We ran a mean-field microkinetic model on rev-vdW-DF2 (worse than guessing on published processes) on thermal ALD of NbSi2 on Si-terminated NbSi2(10-12) from NbCp(CO)4, then SiCl4, then H2 (doses: 10 Pa for 2 s then 100 Pa for 10 s then 100 Pa for 10 s, with 5 s purges) (remark: this model missed its lab check; the model has no sink for the precursor's carbon, so any that stays limits growth; saturation is unsure, as dense layers rebuild the surface; no growth of NbSi2, with solid C favoured; that may be false, as this functional puts deposition too far uphill) and found that its net Nb gain per ALD cycle at a substrate temperature of 400 °C is 0.00 atoms/nm² and its net Si gain per ALD cycle at a substrate temperature of 400 °C is 0.00 atoms/nm². We ran r2SCAN meta-GGA on an O atom (bonded to 1 In, 2 Ga and 1 Zn; 2.81 Å from the defect) at an O vacancy (charge 0; the missing O was bonded to 1 In, 1 Ga and 2 Zn; nearest metals In at 1.5 Å, Ga at 1.8 Å, Zn at 2.2 Å, Zn at 2.7 Å and Ga at 3.5 Å) in a-InGaZnO4 (cooling rate 3 K/ps) (remark: not checked against measurements; a learned potential made the glass; includes a lasting rearrangement of the glass; with the core hole its sign may differ) and found that its initial-state O 1s core-level binding energy shift relative to the O average in the defect-free film is 0.27 eV and its O 1s binding energy shift in the initial-state approximation, relative to the same atom without the defect is 0.16 eV. When a Zn atom (bonded to 4 O; 2.67 Å from the defect) at an O vacancy (charge 0; the missing O was bonded to 2 In and 1 Ga; nearest metals Ga at 1.4 Å, In at 1.8 Å, In at 2.3 Å, Zn at 2.7 Å and Zn at 3.4 Å) in amorphous indium gallium zinc oxide with an atomic ratio of In:Ga:Zn = 4:2:3 is calculated with LAK on r²SCAN geometries (remark: such values missed their lab check; a learned potential made the glass), the ⁶⁷Zn quadrupolar coupling constant C_Q is 18.3 MHz. When C2H5* dissociation to CH3CH* + H* at the (111) surface of molybdenum is calculated with harmonic transition-state theory on r²SCAN+rVV10//rev-vdW-DF2 (remark: the same calculation in rev-vdW-DF2 missed its lab check on barriers), the log10 of the forward rate constant in s⁻¹ at 200 °C is 5.6, the log10 of the forward rate constant in s⁻¹ at 300 °C is 6.9, the log10 of the forward rate constant in s⁻¹ at 400 °C is 7.8 and the log₁₀(k_−1/s⁻¹), reverse step, per site with θ = 1 for each reacting adsorbate, T = 300 °C is 5.5. When the Ir(100) slab with a single Sn-for-Ir substitution at 1.8 Å depth is calculated with rev-vdW-DF2 (remark: this method missed its lab check on pure metals; the real surface reconstructs, unlike this one), the Sn-for-Ir substitution energy vs. α-Sn(s) and Ir(s) is 0.72 eV and the seg. energy (ref. like site at depth 3.8 Å, negative favors this site) is 0.02 eV. We ran HSE06 on r²SCAN geometries on a Ga atom (bonded to 5 O; 3.90 Å from the defect) at interstitial H (charge -1; as a hydroxyl; nearest metals Ga at 2.3 Å, Ga at 2.5 Å, Ga at 2.6 Å, Ga at 2.9 Å and Ga at 3.2 Å) in amorphous Ga2O3 (a-Ga2O3) (remark: such values missed their lab check; a learned potential made the glass; metals trap two of the electrons, and in HSE06 such forms are almost never as stable as charge +1; includes a lasting rearrangement of the glass) and found that its ⁷¹Ga QCC (C_Q) is -14.1 MHz. When gaseous WF3 (name: tungsten trifluoride) is calculated with B2GP-PLYP-D3(BJ)//ωB97X-D3(BJ) (remark: not checked against measurements; includes a large, rough spin-orbit shift; a ground state's spin is unsure), the IE_ad is 8.43 eV. When the reaction of the NH2O⁻ anion with GeH2(SiH3)–SiH3 (model compound for SiGe) that cleaves the Ge–Si linkage in water (3 additional explicit water molecules, 1 M etchant, direct pathway without adduct formation) is calculated with r²SCAN-D4/SMD//B3LYP-D4 (remark: this method missed its lab check; no saddle was found, so a constrained structure stands in for it), the G(TS1) − G(separated reactants) for Ge-O formation and Ge-Si cleavage at 25 °C is 119.2 kJ mol⁻¹. We ran r2SCAN meta-GGA on the B_Ga-F_N complex in wurtzite GaN [P63mc, No. 186] (charge +2, Cs symmetry, local vibrational mode: the 8th highest of 9, in a phonon gap) (remark: its lab check passed, but had no case like this) and found that its change in harmonic wavenumber when the defect's boron-11 atom is replaced by boron-10 is 3.6 1/cm. When a layer of adsorbed CHC on Si-terminated TiSi(210) (lattice parameters b < c < a) (cell cross-section 0.97 nm^2) is calculated with rev-vdW-DF2 (remark: not checked against measurements; the surface itself rearranges), the average formation energy per adsorbed species at 6.2 per square nanometre, relative to CH4 and H2 in the gas phase is 3.12 eV, the average formation energy per adsorbed species at 7.2 per square nanometre, relative to CH4 and H2 in the gas phase is 3.23 eV and the average formation energy per adsorbed species at 9.2 per square nanometre, relative to CH4 and H2 in the gas phase is 3.42 eV. When an O atom (bonded to 3 In and 1 Zn; 3.20 Å from the defect) at an O vacancy holding two H (charge 0; as two H on metals; the missing O was bonded to 3 In and 1 Zn; nearest metals In at 1.9 Å, In at 2.5 Å, In at 2.5 Å, Zn at 2.6 Å and In at 3.6 Å) in amorphous indium gallium zinc oxide with an atomic ratio of In:Ga:Zn = 5:1:3 is calculated with r2SCAN meta-GGA (remark: such values missed their lab check; a learned potential made the glass), the NQCC C_Q for ¹⁷O is 2.90 MHz and the ηQ is 0.15. We ran HSE06 ΔSCF on r²SCAN+rVV10 geometries on a P atom (bonded to 3 H, and to Hf of the surface) of intact adsorbed PH3 on amorphous HfO2 with 6.7 OH groups/nm² (adsorbed at a surface density of 0.84 × 10¹⁴ per cm²) (remark: its lab check passed, but had no case like this; one small patch, and a learned potential made the glass) and found that its P 2p3/2 binding energy (referenced to the vacuum level of the adsorbate-free surface, calibrated to one measured line) is 136.07 eV. When the reaction O-H* + AlMe2(OiPr) → O-AlMe(OiPr)* + CH4 (AlMe2(OiPr) = isopropoxodimethylaluminium) at a full inhibitor layer of (dimethylamino)trimethylsilane (bound by SiMe3(NMe2) + H* → SiC3H9* + C2H7N; 2.8 per nm²) on amorphous SiO2 with 4.1 OH/nm² (10 Pa gas pressure, 1.45 nm² cell) is calculated with transition-state theory on optB88-vdW//r²SCAN+rVV10 (remark: not checked against measurements; one patch of a glass that a learned potential made; the slab has a lower form; with estimated vibrations), the log10 k_fwd (k_fwd in s⁻¹, adsorbed reactant) at 250 °C is 0.5. When a single Cu atom adsorbed on TiN(111) with a monolayer of NH in the positions the next N layer would occupy is calculated with RPBE (remark: the same calculation in r2SCAN+rVV10 missed its lab check on barriers; an idealized termination), the hopping barrier along the easiest diffusion direction is 0.540 eV. We ran RPBE on r²SCAN geometries on Ir-for-Ta substitution in amorphous Ir45Ta55 (unweighted average over sites) (remark: not checked against measurements; a learned potential made the glass; only 2 sites gave a value; sites were chosen for an easy hop of the host's atom) and found that its dopant–vacancy pair binding energy, adjacent Ta vacancy, positive if attractive is -0.78 eV and its barrier to jump into a neighbouring Ta vacancy is 0.65 eV. We ran HSE06+rVV10 on r²SCAN+rVV10 geometries on one molybdenum atom on an unsupported, defect-free monolayer of 1T-PtS2 (remark: not checked against measurements) and found that its cross-layer diffusion barrier from the global-minimum site is 2.32 eV.